Simulation summary

B on Al's site next to Y on Al's site in wurtzite AlN (space group P63mc) (charge +1, spin 1/2, about Cs symmetry, nucleus: Al with 4 N at 1.87 to 1.94 Å, 1.94 Å from the atom with the most spin) was studied in DD-PBE0 on HSE06 geometries, where its ²⁷Al nuclear quadrupole coupling constant (NQCC) equals 6.69 MHz and its site spin magnetisation (Voronoi-cell integration) equals 0.001 electrons.

The F_O-Zn_Al complex in sapphire (alumina) (charge -1, spin 1/2, about C1 symmetry, nucleus: Al with 5 O at 1.81 to 2.02 Å and 1 F at 2.10 Å, 2.84 Å from the atom with the most spin) was studied in r2SCAN on HSE06 geometries (remark: this charge is never the stable one), where its ²⁷Al nuclear quadrupole coupling constant (NQCC) equals -5.80 MHz and its site spin magnetisation (Voronoi-cell integration) equals 0.032 electrons.